Computed values

| Compound | Symmetry | System | expt. | Theory | Remark | Surface energy [J/m2] |
|---|---|---|---|---|---|---|
| (100)-oriented RhCu2In surface | I-4m2 | 3.9 Å slab | - | r²SCAN+SOC | doubtful: it includes the strain energy of another functional's geometry | 1.47 |
| (100)-oriented KGeNO surface | Pca21 | 11.5 Å slab | - | GAM | doubtful: it includes the strain energy of another functional's geometry | 0.73 |
| (010)-oriented MgCdTe2 surface | C2/m | 10.5 Å slab | - | r²SCAN | - | 0.49 |
| (100)-oriented Y4Ga2O surface | I4/mmm | 9.0 Å slab | - | MACE-MPA-0 (machine-learned potential) | doubtful: the cells may differ in a second way, such as a distortion that only some of them made, so their differences needn't come from the stated change | 0.92 |
| (11-20)-oriented In5N2PAs2 surface | R3m | 5.9 Å slab | - | PET-OMAD-S (machine-learned potential) | - | 0.56 |
| Pd | Fm-3m | (311) surface, 5.8 Å film | Pd (fcc, Fm-3m): mean surface energy 2.1 J/m² | GGA-PBEsol | - | 1.99 |
| (110)-oriented Ir2Ni5Ga surface | Fmmm | 10.4 Å slab | - | vdW-DF2 | doubtful: it includes the strain energy of another functional's geometry | 1.13 |
| (100)-oriented Cd3Zn2SeTe4 surface | I-4m2 | 8.8 Å slab | - | MACE-MPA-0 (machine-learned potential) | - | 0.16 |
| (110)-oriented Ag8Ga surface | I4/mmm | 12.1 Å slab | - | r²SCAN | - | 1.05 |
| (100)-oriented La2OSe2 surface | Cmc21 | 6.2 Å slab | - | r²SCAN+rVV10 | - | 1.04 |
| (110)-oriented V3Ru2 surface | P4/mmm | 8.4 Å slab | - | r²SCAN | - | 2.76 |
| Ni2Cu | C2/c | (001) surface, 10.1 Å film | - | GGA-PBEsol | - | 2.03 |
| (110)-oriented Fe5Co3PdNi surface | P4mm | 7.6 Å slab | - | GGA-PBEsol | doubtful | 2.51 |
| (311)-oriented Fe3Ge surface | Pm-3m | 5.4 Å slab | - | MACE-MPA-0 (machine-learned potential) | - | 2.04 |
| Mn8Si | I4/mmm | (110) surface, 5.2 Å film | - | SevenNet-l3i5 (machine-learned potential) | - | 2.75 |
| (100)-oriented Ag3Zn4Al4 surface | P-1 | 4.7 Å slab | - | r²SCAN+SOC | doubtful: it includes the strain energy of another functional's geometry | 0.96 |